Simulation summary

When the S_Se⁰ defect (next to 1 Hg and 3 Zn) in Zn2HgSSe2 (No. 156) (24 atoms per supercell, pure elements as reference) is calculated with LDA, the formation energy is -0.3 eV.
We ran SevenNet-0 (machine-learned potential) on a neutral Cl vacancy (5-fold site) in Rb2TaSCl5 (I4mm) (36-atom cell, from the pure elements) and found that its formation energy is 1.5 eV.
We ran vdW-DF-cx on the Hf_i⁰ defect in hafnium chromium aluminum germanide Hf3CrAl3Ge2 (No. 157) (27 atoms per supercell, pure elements as reference) (remark: doubtful: it includes the strain energy of another functional's geometry) and found that its formation energy is 4.0 eV.
We ran r2SCAN on the Vac_Nb⁰ defect in lithium silver niobium selenide LiAg2NbSe4 (No. 111) (32 atoms per supercell, pure elements as reference) and found that its formation energy is 5.8 eV.
We ran r2SCAN-L on the Al_Ni⁰ defect in intermetallic NiGa2Al (No. 11) (24 atoms per supercell, pure elements as reference) (remark: doubtful: it includes the strain energy of another functional's geometry) and found that its formation energy is 2.3 eV.
We ran rVV10 on the Pt_Te⁰ defect (site 1 of 2) in ordered PtSe1.6Te0.4 (No. 156) (45 atoms per supercell, pure elements as reference) (remark: doubtful) and found that its formation energy is 0.9 eV.
We ran PET-OMAD-S (machine-learned potential) on a neutral Mg vacancy in MgLaGa2Al (I-4m2) (25-atom cell, from the pure elements) and found that its formation energy is 0.7 eV.
When a neutral Ge vacancy (11-fold site) in Ti2Fe3Ge2 (R3m) (28-atom cell, from the pure elements) is calculated with PBEsol, the formation energy is 4.9 eV.